Calculated properties

r2SCAN+SOC run on Nb3Pd4Si4 (Immm) finished: DOS near E_F (about ±0.4 eV) = 0.533 states/eV per atom
HSE run on LaNi3PtAl6 (Amm2), on the lattice of LaNi3PtGa6 finished: DOS near E_F (about ±0.4 eV) = 0.338 states/eV per atom
N12 run on orthorhombic Ag2CuInS4 (Fmm2) finished: DOS near E_F (about ±0.4 eV) = 0.656 states/eV per atom
r²SCAN run on 9R-barium ruthenate (R-3m), +2% biaxial strain in the (0001) plane finished: DOS near E_F (about ±0.4 eV) = 0.611 states/eV per atom, strain energy = 7.139 meV atom⁻¹, average in-plane stress (σ_xx + σ_yy)/2 (tensile > 0) = 4.289 GPa
r²SCAN run on Y3MoS6 (R-3) (remark: not the ground state; doubtful: a missing or small moment may come from starting with too little spin, or none) finished: DOS near E_F (about ±0.4 eV) = 0.618 states/eV per atom, largest local magnetic moment (spin contribution) = 0.000 μ_B
r²SCAN run on tetragonal FeNi5Al (P4/mmm) (remark: not the ground state) finished: DOS near E_F (about ±0.4 eV) = 0.878 states/eV per atom, spin polarization near the Fermi level = -23.67 %, largest local magnetic moment (spin contribution) = 3.266 μ_B
GGA-PBEsol run on RuFe2AlC (P4/mmm), spins up-up-down finished: DOS near E_F (about ±0.4 eV) = 0.897 states/eV per atom, spin polarization near the Fermi level = -12.30 %, largest local magnetic moment (spin contribution) = 1.260 μ_B, relative energy ΔE (FM start = 0) = 0.123 meV per Fe atom
GGA-PBEsol run on Sc3CoRh2Pt6 (C2/m), -3.6% biaxial strain in the (001) plane, other dimensions held finished: DOS near E_F (about ±0.4 eV) = 0.796 states/eV per atom, spin polarization near the Fermi level = -8.83 %, largest local magnetic moment (spin contribution) = 0.767 μ_B, strain energy = 71.12 meV atom⁻¹, average in-plane stress (σ_xx + σ_yy)/2 (tensile > 0) = -23.38 GPa
HSE run on trigonal Hf4WSe8Te2 (P3m1) finished: DOS near E_F (about ±0.4 eV) = 0.180 states/eV per atom
SOGGA run on triclinic AgAu3O4 (P-1), P-1 order with 43% unlike pairs finished: DOS near E_F (about ±0.4 eV) = 0.374 states/eV per atom
LDA run on rhombohedral CaMgAg3AuIn2 (R3m), R3m order with 17% unlike pairs finished: DOS near E_F (about ±0.4 eV) = 0.321 states/eV per atom
LAK run on Ti3Mn8Al (P3m1) finished: DOS near E_F (about ±0.4 eV) = 1.020 states/eV per atom